1. Zr$_{2}$Ge (I4/mcm): GGA-PBEsol N(E) within ~0.4 eV of E$_{F}$ 0.580 states/eV per atom, G$_{VRH}$ 90.03 GPa, E$_{VRH}$ 219.3 GPa, elastic stiffness coefficient c$_{11}$ 230.4 GPa, elastic stiffness coefficient c$_{12}$ 73.12 GPa, elastic stiffness coefficient c$_{13}$ 79.27 GPa